First-principles data

compound	symmetry	case	theory	remark	result
GaSb	F$\bar{4}$3m, no. 216	substitutional Fe on the Ga sublattice at an anti-phase boundary on (110), charge state 0	r2SCAN	-	QTAIM charge of Fe in the site adjacent to the fault plane 0.48 e; d$_{NN}$(Fe), site closest to fault plane 2.476 Å; Bader charge of Fe far from the fault 0.55 e; nearest-neighbor distance of Fe far from the fault 2.621 Å; V$_{rel}$ (far from the fault) -1.4 Å3
bare Ru(0001) versus amorphous HfO2 with 6.7 OH per nm²	-	initial uptake of HfCl4 after the inhibitor diethyl sulfide (100 Pa; a full layer wherever it stays), precursor at 10 Pa	transition-state theory on r2SCAN+rVV10 (no better than guessing on published processes)	this method missed its lab check on sticking probabilities; first steps on ideal surfaces, not a film's selectivity; one patch of a glass that a learned potential made; the limits are for a further step that takes 1 s or no time; this approach missed its lab check on selectivity; uptake on HfO2 may be too high; uptake on Ru(0001) is rough	log10 uptake-rate ratio, Ru(0001) over HfO$_{2}$, at 250 °C (lower bound) -9.4; log10 uptake-rate ratio, Ru(0001) over HfO$_{2}$, at 350 °C (lower bound) -10.6; upper limit of log10 of the uptake rate on Ru(0001) over that on HfO$_{2}$ at 250 °C 0.0; upper limit of log10 of the uptake rate on Ru(0001) over that on HfO$_{2}$ at 350 °C 0.0
the 180° domain wall on (11-20) in wurtzite CdS	-	the armchair inversion boundary, at +3% biaxial strain across the polar axis	PBEsol	not checked against measurements	domain wall energy 91.9 mJ/m²; energy barrier for domain-wall motion by one step, per unit area 73.5 mJ/m²; domain-to-domain polarization change, ΔP 96.1 μC/cm2
clean W(110) surface	-	reaction MoF6 → MoF5* + F* at a full inhibitor layer of butanethiol (bound by BuSH → C4H9* + S* + ½ H2; 2.7 per nm²), less one molecule per cell,, 1.48 nm² slab cell, gas phase at 10 Pa	transition-state theory on optB88-vdW//r2SCAN+rVV10	not checked against measurements; from a constrained structure, not a true saddle; with estimated vibrations	log10(r$_{net}$ / s⁻¹) per site at 250 °C, competing reactions neglected 4.2; log10(r$_{net}$ / s⁻¹) per site at 400 °C, competing reactions neglected 4.1; log10(r$_{net}$ / s⁻¹) per site at 550 °C, competing reactions neglected 4.0
zinc-blende GaN doped with 12.5% Mg on the cation sublattice and compensated by 4.17% vacancies on the N sublattice	-	0 GPa, Ga$_{42}$Mg$_{6}$N$_{46}$ quasirandom supercell, single configuration	PBEsol	not checked against measurements	lattice constant a 4.542 Å
dissociation of adsorbed H$_{2}$O into OH* and H* on Si-terminated Mo$_{5}$Si$_{3}$(110)	-	-	optB88-vdW//rev-vdW-DF2	not checked against measurements	energy of reaction with all species adsorbed separately -1.12 eV
3C-SiC	F-43m	As on Si's site, charge +1	PBEsol	-	direction-independent on-site spring constant k of arsenic 27.3 eV/Å²
clean TiN(100) surface	-	reaction [C2H6N]* + Ru(tmm)(CO)3 → [C2H6N]Ru(tmm)(CO)2* + CO (Ru(tmm)(CO)3 = tricarbonyl(trimethylenemethane)ruthenium) at a full inhibitor layer of bis(dimethylamino)dimethylsilane (bound by SiMe2(NMe2)2 → SiC4H12N* + C2H6N*; 1.1 per nm²), 1.78 nm² slab cell, gas phase at 10 Pa	transition-state theory on r2SCAN+rVV10	not checked against measurements; its electronic state is in doubt; with estimated vibrations	Arrhenius activation energy referenced to the adsorbed state at 250 °C 1.63 eV; log10 of the pre-exponential factor for the reaction from the adsorbed state in s⁻¹ at 250 °C 13.1; log10 of the surface reaction rate constant relative to the adsorbed state, k in s⁻¹, T = 250 °C -2.6; base-10 logarithm of the reactive sticking coefficient, 250 °C -19.8